First-principles data

formula  symmetry  case  method  remark  result
α-PbO  P4/nmm  Li on Pb's site, in the growth that favours it most  r2SCAN+rVV10 with HSE06 band edges  further charges may be stable  defect formation energy of the -1 charge state for EF at the valence band edge 1.45 eV
zinc-blende cadmium(II) telluride  -  Cl_Te, growth conditions most conducive to defect formation  r2SCAN+rVV10 with HSE06 band edges  further charges may be stable  defect formation energy of the +1 charge state for EF at the valence band edge -0.27 eV; defect formation energy of the 0 charge state for EF at the valence band edge 1.29 eV
2H-silver cobaltite  -  -  r2SCAN with HSE06 band edges  -  p-type pinning level above the valence band edge -0.63 eV; depth of the n-type pinning level below EC 0.43 eV
Ba2Cu3O5  Immm  (001) surface, ending in Cu over O  r2SCAN meta-GGA  -  electron work function 4.26 eV